Computed values

DD-r2SCANH with spin-orbit coupling predicts that chalcopyrite CuGaTe2 (space group I-42d) has a theoretical bandgap of 1.00 eV. In experiments on CuGaTe2 (I-42d), the band gap is 1.18 eV (chalcopyrite).
r2SCAN predicts that the (311) surface of MgCu2 (space group Fd-3m) has a γ$_{surf}$ of 1.40 J/m².
r2SCAN gives the (21$\bar{3}$1) ZrAg$_2$TeO$_6$ surface (space group R$\bar{3}$, no. 148) a γ$_{surf}$ of 1.13 J/m².
HSE06, as a correction to r2SCAN+rVV10 gives the (311) ordered Ge$_{0.125}$Si$_{0.875}$ surface (space group P$\bar{4}$3m, no. 215) a HSE06 ionization potential of the most stable surface of 5.14 eV and a HSE06 electron affinity of 4.18 eV.